Within GGA-PBEsol, AlGa3P2Sb2 (R3m, No. 160) is found to have a volume per atom of 24.3 Å^3/atom.